Simulation summary

| Compound | Symmetry | Case | Functional | Remark | Substitution energy [eV] |
|---|---|---|---|---|---|
| Al2InN3 | P3m1, trigonal | Cd_{Al} center (site 2 of 4), sublattice concentration 1/12 | r²SCAN | - | 5.26 |
| kalsilite (KAlSiO4) | P63 | Sb substituting for Si, 1 in 6 | GGA-PBEsol | - | 6.57 |
| ordered AlP0.75As0.25 | R3m, rhombohedral | Se_{As} center, sublattice concentration 1/4 | MACE-MPA-0 (machine-learned potential) | - | -0.34 |
| RuO2 | P4_2/mnm, tetragonal | P_{O} center, sublattice concentration 1/16 | LAK | doubtful: it includes the strain energy of another functional's geometry | 3.91 |
| ordered CdS0.2Te0.8 | Cm, monoclinic | Sb_{Cd} center (site 4 of 5), sublattice concentration 1/15 | GGA-PBEsol | doubtful: it includes the strain energy of another functional's geometry | 2.23 |
| Al2YLaO6 | R32, rhombohedral | Sn_{Al} center, sublattice concentration 1/8 | GGA-PBEsol | doubtful | 6.76 |
| ordered W0.25Mo0.75S1.5Se0.5 | Cm, monoclinic | Ta_{Mo} center (site 3 of 3), sublattice concentration 1/6 | r2SCAN+D3(BJ) | - | -0.50 |
| ordered CdS0.5Se0.5 | P4/nmm, tetragonal | Cl_{S} center, sublattice concentration 1/8 | PET-OMat-S (machine-learned potential) | doubtful: it includes the strain energy of another functional's geometry | -1.08 |
| HCdOCl | P6_3mc, hexagonal | Al_{Cd} center, sublattice concentration 1/8 | r²SCAN | doubtful: it includes the strain energy of another functional's geometry | -1.28 |
| ordered Cd0.875Hg0.125Se0.75Te0.25 | Amm2, orthorhombic | Cl_{Se} center (site 4 of 4), sublattice concentration 1/12 | GGA-PBEsol | - | 0.22 |
| VSi2 | P3_112, trigonal | Bi_{Si} center, sublattice concentration 1/18 | r2SCAN+SOC | doubtful: it includes the strain energy of another functional's geometry | 3.97 |
| R8 Ge | - | As_{Ge} center (site 2 of 2), sublattice concentration 1/32 | GGA-PBE | doubtful: it includes the strain energy of another functional's geometry | 0.14 |
| AlNbTiC | P-6m2, hexagonal | Sn_{Al} center (next to 6 Al and 6 Nb), sublattice concentration 1/8 | GGA-PBEsol | - | 0.10 |
| MoN | P6_3/mmc, hexagonal | W_{Mo} center (site 2 of 2), sublattice concentration 1/16 | GGA-PBE | doubtful: it includes the strain energy of another functional's geometry | 0.50 |
| HfSrO3 | Pnma, orthorhombic | Zr_{Hf} center, sublattice concentration 1/8 | PET-OMat-S (machine-learned potential) | - | 0.45 |
| ordered Ga0.5In1.5O3 | R3, rhombohedral | Zr_{In} center (site 2 of 3), sublattice concentration 1/12 | GGA-PBEsol | - | -4.28 |
| Al5CuNi | R3m, rhombohedral | Zn_{Al} center (site 3 of 5), sublattice concentration 1/20 | GGA-PBEsol | - | 0.12 |
| ordered HfSSe0.5Te0.5 | P3m1, trigonal | Cl_{Te} center, sublattice concentration 1/4 | rVV10 | - | -1.42 |
| Cd3SSeTe | P3m1, trigonal | P_{Te} center, sublattice concentration 1/4 | SevenNet-0 (machine-learned potential) | - | 1.03 |
| Sc3Zn2InO8 | Cm | Zr substituting for Sc (site 3 of 3), 1 in 6 | PET-MAD-S 1.6+D3(BJ) (machine-learned potential) | - | 0.98 |
| GaAlS2Te | Imm2, orthorhombic | Bi_{Te} center (next to 2 Ga), sublattice concentration 1/6 | GGA-PBEsol | - | 1.16 |
| GeSi2N4 | Pm, monoclinic | In_{Si} center (site 1 of 4), sublattice concentration 1/8 | PET-OMat-S (machine-learned potential) | - | 5.66 |
| Ga7AsSb6 | Cm, monoclinic | Sn_{Sb} center (site 3 of 6), sublattice concentration 1/18 | r2SCAN+rVV10 | doubtful: it includes the strain energy of another functional's geometry | 0.81 |
| Si2CO2 | - | Ga_{Si} center in a sheet, sublattice concentration 1/8 | PBE+D3(BJ) | doubtful: it includes the strain energy of another functional's geometry | 3.06 |
| Nb2O5 | Pbam, orthorhombic | W_{Nb} center, sublattice concentration 1/8 | DFT-LDA | doubtful: it includes the strain energy of another functional's geometry | 2.38 |
| ordered Mo0.5W0.5N | P3m1, trigonal | In_{W} center (site 1 of 2), sublattice concentration 1/8 | PET-OMat-S (machine-learned potential) | - | 3.83 |
| ordered Mg0.5Cd0.5S | P3m1, trigonal | Te_{S} center (next to 1 Cd and 3 Mg), sublattice concentration 1/18 | r²SCAN | - | 1.21 |
| RhCo | P-6m2 | Ru substituting for Co, 1 in 18 | PET-OMat-S (machine-learned potential) | - | 0.26 |
| rutile IrO2 | - | P_{O} center, sublattice concentration 1/16 | GGA-PBEsol | - | 2.41 |
| ordered HfS1.5Se0.5 | P3m1, trigonal | Cl_{S} center (site 3 of 3), sublattice concentration 1/12 | MACE-MPA-0+D3(BJ) (machine-learned potential) | - | -0.34 |
| ordered ZnSe0.5Te0.5 | P3m1, trigonal | P_{Se} center (site 2 of 3), sublattice concentration 1/9 | GGA-PBE | - | 1.59 |
| InSc3N4 | Pmm2 | Hg substituting for Sc (site 3 of 3), under +2% of biaxial strain in the (001) plane ({10-10} on the underlying hexagonal axes), 1 in 12 | GGA-PBEsol | doubtful: it includes the strain energy of another functional's geometry | 6.92 |